DFT results

[r²SCAN] Y2MgRuC (space group P4/mmm): g(EF) = 0.31 per eV per atom
[r²SCAN] monoclinic intermetallic Pd₆PtAu (space group No. 12): g(EF) = 1.25 per eV per atom